Calculations on an In atom (bonded to 6 O; to 5 O without the defect; 2.60 Å from the defect) at interstitial H (charge +1; as a hydroxyl; nearest metals In at 2.6 Å, In at 2.7 Å, Zn at 2.8 Å, Zn at 3.0 Å and In at 3.1 Å) in low-density amorphous structure of InGaZnO₄ at 5.53 grams per cubic centimetre with r2SCAN (remark: not checked against measurements; a learned potential made the glass; without the cell's charged background, about 0.2 eV higher per unit of positive charge; with the core hole its sign may differ) yield an initial-state In 1s binding-energy shift (relative to its element's mean in the defect-free film) of 0.06 eV and an initial-state In 1s binding-energy shift (relative to the same atom without the defect) of 0.12 eV.